first transition state of Ga-O bond breaking in the aqueous etching of Ga$_{2}$O$_{3}$ by HCl (modeled with the GaCl$_{2}$(H$_{2}$O)-OGa(OH)$_{2}$(H$_{2}$O) cluster), 3 further explicit waters, etchant at 1 mol/L, its parts already together, a path on which the metal first binds the new group; at this point: Ga-Cl forms | ωB97M-V/SMD//B3LYP-D4 | Ga(central)–O(leaving) Wiberg index 0.47 | q$_{IAO}$(central Ga) 0.97 e | q$_{IAO}$(leaving O) -0.81 e | Wiberg bond index of the forming Ga–Cl bond 0.32